Simulation summary

At the r2SCAN meta-GGA level, Ba2Hf7O16 (R-3) shows a LTC in the direction of easiest heat flow at room temperature from the phonon Boltzmann equation at the r2SCAN level of 6.15 W m⁻¹ K⁻¹.
According to r2SCAN+rVV10, monoclinic lutetium oxyfluoride has a LTC in the direction of easiest heat flow at room temperature from the phonon Boltzmann equation at the r2SCAN level of 9.70 W m⁻¹ K⁻¹.
According to r2SCAN meta-GGA, MgCd2S3 (Cmc21) has a LTC in the direction of easiest heat flow at room temperature from the phonon Boltzmann equation at the r2SCAN level of 7.38 W m⁻¹ K⁻¹.
At the r2SCAN meta-GGA level, ordered Ga0.2Al0.8Sb (Imm2) shows a LTC in the direction of easiest heat flow at room temperature from the phonon Boltzmann equation at the r2SCAN level of 43.37 W m⁻¹ K⁻¹ and a lattice thermal conductivity enhancement on isotopic purification at room temperature (r2SCAN) of 2.22 %.
According to r2SCAN meta-GGA, CdBe4Te5 (I-4m2) has a LTC in the direction of easiest heat flow at room temperature from the phonon Boltzmann equation at the r2SCAN level of 13.88 W m⁻¹ K⁻¹.
At the r2SCAN+rVV10 level, indium monosulfide (P63/mmc) (temperature: 300, grain: 20) shows a LTC in the direction of easiest heat flow at room temperature from the phonon Boltzmann equation at the r2SCAN level of 15.42 W m⁻¹ K⁻¹, an isotropic average of the lattice thermal conductivity tensor at room temperature without isotopic disorder (phonon Boltzmann equation, r2SCAN meta-GGA) of 11.08 W m⁻¹ K⁻¹, a four-phonon (4ph) share of scattering among the phonons responsible for heat transport at room temperature from the Peierls–Boltzmann equation in r2SCAN of 16.8 %, a r2SCAN BTE mean free path Λ_50 at 50% thermal conductivity accumulation at room temperature of 80.4 nm, a lattice thermal conductivity κ_a at room temperature from r2SCAN BTE calculations of 15.42 W m⁻¹ K⁻¹ and a b-axis κ_l at room temperature obtained by solving the BTE with the r²SCAN functional of 15.42 W m⁻¹ K⁻¹.
At the r2SCAN+rVV10 level, CuCd2AlTe4 (I-42m) shows a LTC in the direction of easiest heat flow at room temperature from the phonon Boltzmann equation at the r2SCAN level of 4.58 W m⁻¹ K⁻¹.
According to r2SCAN+rVV10, TlTaSe3 (Pnma) has a LTC in the direction of easiest heat flow at room temperature from the phonon Boltzmann equation at the r2SCAN level of 1.74 W m⁻¹ K⁻¹.